Simulation summary

vdW-DF-cx gives Mo₄ReS₁₀ in Cm, #8 (remark: doubtful) a DOS near EF (about ±0.4 eV) of 0.286 states/eV per atom.
r²SCAN+D3(BJ) gives Hf₂ZrS₂Se₄ in Cm, #8 a mean layer spacing of 6.112 angstrom.
HSE06@PBE gives the (100) surface of In₄AlP₅ in I4̄, #82 (18.5 Å film) an EA of 3.11 eV.
PBEsol gives BaCaZrTiO₆ in F4̄3m, #216 an electron effective mass m* of 0.58 m_0.